Calculated properties

r2SCAN predicts that RuZn16Sn15As24N8 [P1] has a crystal density of 5.85 g cm⁻³, a decomposition energy (negative if stable) of 115 meV/atom and an atomisation energy per atom of 3.02 eV per atom.
r2SCAN predicts that Mg2Y Laves phase has a crystal density of 2.92 g cm⁻³, a decomposition energy (negative if stable) of -6 meV/atom, an atomisation energy per atom of 2.62 eV per atom and a DOS(EF) of 0.90 per eV per atom.
r2SCAN predicts that PdScGe [P-62m, No. 189] has a crystal density of 7.25 g cm⁻³, a decomposition energy (negative if stable) of -59 meV/atom, an atomisation energy per atom of 4.98 eV per atom and a DOS(EF) of 0.59 per eV per atom.
optB86b-vdW gives La4O4Se3 [Amm2, No. 38] a crystal density of 6.21 g cm⁻³ and a decomposition energy (negative if stable) of -38 meV/atom. When La4O4Se3 (Amm2) is measured, the density is 6.18 g/cm³ (X-ray density).